Simulation summary

| crystal | system | method | remark | ALD window start temperature (temperature scan 50 to 400 °C) [°C] |
|---|---|---|---|---|
| thermal ALD of iridium films on the Ir(111) substrate by sequential exposures to [Ir(acac)3] and H₂O₂ | doses: 10 Pa for 2 s then 100 Pa for 10 s, with 5 s purges, acac: acetylacetonate | a mean-field microkinetic model on rev-vdW-DF2 (worse than guessing on published processes) | this model missed its lab check; the model has no sink for the precursor's carbon, so any that stays limits growth; rests on which adsorbates are assumed to crowd each other; the precursor may go on decomposing, so the real window may end far lower; the film may be impure | 200 |